Task: estimate the r²SCAN+SOC result for the (010) surface plane of RbGaP in C2/m, monoclinic (5.9 Å film).
Answer: surface energy per unit area 0.40 J m-2

Q: What does PBEsol give for NbNiGe in Pnma, orthorhombic?
A: The electronic density of states near the Fermi level (within about 0.4 eV) is 0.618 states/eV per atom.

Q: What does PBEsol give for a neutral vacant gallium site (VGa) (site 2 of 3) in InGa3Sb4 in Pm, monoclinic (32-atom cell, from the pure elements)?
A: The ΔE_f is 2.02 eV.

Q: What does r2SCAN give for a neutral germanium antisite on the phosphorus site (GeP) in Ge3P4 in P-43m, cubic (28-atom cell, Ge-rich)?
A: The ΔE_f is 0.89 eV.